Calculated properties

Crystal, Space group, Method, Result
C12H28N6NiS2, P-1, r²SCAN+rVV10, effective mass of electrons at an angle of 2° to the crystallographic c axis 7.8 mₑ
Mg2MnNpO8, Cmmm, r2SCAN meta-GGA, electron m* (∥ a) 3.2 mₑ; effective mass of electrons along the crystallographic b axis 4.3 mₑ; electron effective mass along c 8.2 mₑ
NiO8S2Sn, C2/m, r²SCAN+U, m_e* at 9° from [10−1] 5.6 mₑ; effective mass of electrons along the crystallographic b axis 13 mₑ; m_e* at 3° from [101] 36 mₑ
Mo2Ni3O11Te, C2/m, r²SCAN+U, effective mass of electrons along the crystallographic b axis 5.4 mₑ
BiBr2SbSr4, P2/m, r²SCAN+rVV10, effective mass of electrons along the crystallographic b axis 0.27 mₑ; electron effective mass along c 0.28 mₑ; m_e* (⊥ bc) 0.34 mₑ
Ba2BiCoO6, I4/mmm, r²SCAN+U, effective mass of electrons in the (001) plane 0.44 mₑ; electron effective mass along c 0.78 mₑ
CdCl2FTl, P2_1/m, r²SCAN+rVV10, m_e* at 5° from [101] 0.47 mₑ; effective mass of electrons along the crystallographic b axis 0.48 mₑ; conduction-band effective mass along the [10−1] axis 5.2 mₑ
C12H12Br2Cl2CuN2, P-1, r²SCAN+rVV10, effective mass of electrons at an angle of 2° to the crystallographic c axis 44 mₑ
BaFO5SeV, Pbca, r2SCAN meta-GGA, electron m* (∥ a) 48 mₑ
Br6K2LiPu, P2_1/c, r²SCAN+rVV10, effective mass of electrons along the crystallographic b axis 25 mₑ
InNa4S8Sc3, R-3m, r2SCAN meta-GGA, effective mass of electrons in the (001) plane 0.28 mₑ; electron effective mass along c 2.1 mₑ
Cu2MnO48P12Zr8, P-1, r²SCAN+U, effective electron mass along a direction 16° from [010] 6.3 mₑ; electron mass 14° off the a-axis 18 mₑ
C14H8AgN3O3, P-1, r²SCAN+rVV10, electron mass 14° off the a-axis 0.51 mₑ; m_e* at 9° from [110] 6.1 mₑ
NH4CN7, P2_1, r²SCAN+rVV10, effective mass of electrons along the crystallographic b axis 6.6 mₑ
Ba2FO3Sc, P4/nmm, r2SCAN meta-GGA, effective mass of electrons in the (001) plane 0.55 mₑ; electron effective mass along c 1.4 mₑ
H5Li2NaRu, Immm, r2SCAN meta-GGA, electron m* (∥ a) 0.19 mₑ; effective mass of electrons along the crystallographic b axis 4.9 mₑ